Relaxed structures from a DFT study of the reaction OH* + H* → H2O(g) (recombinative desorption) at an adatom and the nearest rest atom (N-H and Ga-OH) on otherwise H-covered GaN(0001)-2×2 with N adatoms

They can include metastable forms and reference structures, such as a clean host or a free molecule. Learned potentials proposed many of the starting structures, and made any amorphous part.

A slab (B3F9Ga48H15N51O), relaxed in r2SCAN+rVV10 with the first 45 atoms held:
127
Lattice="11.0051 0 0 -5.5026 9.5307 0 0 0 25" pbc="T T F"
F 3.091 1.156 6
F 8.459 2.099 6
F -0.544 3.099 6
F -2.412 4.332 6
F 2.956 5.276 6
F 4.958 6.276 6
F 3.091 7.509 6
F -2.546 8.453 6
F -0.544 9.453 6
B 3.668 0 6.457
B -1.834 3.177 6.457
B 3.668 6.354 6.457
H 9.171 0 6.987
H 0.917 1.588 6.987
H 6.42 1.588 6.987
H 3.668 3.177 6.987
H 0.917 4.765 6.987
H 6.42 4.765 6.987
H -1.834 6.354 6.987
H -4.585 7.942 6.987
H 0.917 7.942 6.987
N 3.668 0 7.997
N 9.171 0 7.997
N 0.917 1.588 7.997
N 6.42 1.588 7.997
N -1.834 3.177 7.997
N 3.668 3.177 7.997
N 0.917 4.765 7.997
N 6.42 4.765 7.997
N -1.834 6.354 7.997
N 3.668 6.354 7.997
N -4.585 7.942 7.997
N 0.917 7.942 7.997
Ga 1.834 0 8.635
Ga 7.337 0 8.635
Ga -0.917 1.588 8.635
Ga 4.586 1.588 8.635
Ga 1.834 3.177 8.635
Ga 7.337 3.177 8.635
Ga -0.917 4.765 8.635
Ga 4.585 4.765 8.635
Ga -3.668 6.354 8.635
Ga 1.834 6.354 8.635
Ga -0.917 7.942 8.635
Ga 4.585 7.942 8.635
N 7.341 0.008 10.572
N 4.589 1.595 10.571
N 10.082 1.583 10.581
N 1.839 3.185 10.572
N 7.334 3.168 10.58
N -0.914 4.771 10.572
N 4.579 4.76 10.58
N 1.832 6.345 10.58
N -3.664 6.361 10.571
N -0.923 7.936 10.579
N 4.588 7.948 10.571
N -3.67 9.522 10.581
Ga 3.677 0.011 11.222
Ga 0.916 1.587 11.199
Ga 6.406 1.589 11.243
Ga -1.829 3.189 11.223
Ga 3.677 3.166 11.241
Ga 0.903 4.767 11.24
Ga 6.419 4.764 11.198
Ga -1.827 6.343 11.242
Ga 3.675 6.364 11.226
Ga 0.916 7.941 11.199
Ga 6.405 7.941 11.238
Ga 3.676 9.519 11.241
N 0.918 1.59 13.113
N 6.419 4.767 13.11
N 0.919 7.945 13.11
N 3.686 0.022 13.177
N 6.395 1.587 13.194
N -1.823 3.202 13.183
N 3.682 3.155 13.192
N 0.891 4.767 13.191
N -1.823 6.333 13.193
N 3.682 6.377 13.185
N 6.393 7.937 13.187
N 3.68 9.508 13.193
Ga 1.833 0.007 13.762
Ga -0.905 1.591 13.77
Ga 1.828 3.167 13.775
Ga 7.327 3.195 13.777
Ga 4.604 4.767 13.781
Ga 7.326 6.337 13.786
Ga 1.827 6.374 13.777
Ga -0.897 7.945 13.781
Ga 1.825 9.514 13.786
Ga 4.584 1.586 13.936
Ga -0.919 4.767 13.932
Ga 4.586 7.941 13.937
N 1.823 0.022 15.658
N -0.882 1.594 15.677
N 1.814 3.15 15.681
N 7.313 3.216 15.678
N 4.626 4.764 15.682
N 7.313 6.317 15.685
N 1.814 6.396 15.678
N -0.873 7.946 15.681
N 1.816 9.495 15.687
N 4.584 1.589 16.119
N -0.917 4.768 16.121
N 4.588 7.945 16.119
Ga 0.926 1.575 16.32
Ga 6.585 1.59 16.45
Ga 9.082 3.04 16.448
Ga 1.082 4.776 16.448
Ga 6.418 4.767 16.419
Ga 3.586 6.213 16.449
Ga 0.916 7.945 16.419
Ga 9.093 0.145 16.463
Ga 3.585 3.318 16.462
Ga -1.918 6.503 16.455
Ga -4.417 7.948 16.464
Ga -1.922 9.389 16.464
N 8.256 1.596 17.666
N 2.748 4.769 17.667
N -2.746 7.938 17.661
H 6.417 4.758 17.995
H 0.919 7.937 17.995
O 1.067 1.324 18.136
H 8.251 1.592 18.683
H 0.697 2.011 18.695
H 2.756 4.774 18.683
H -2.766 7.974 18.675
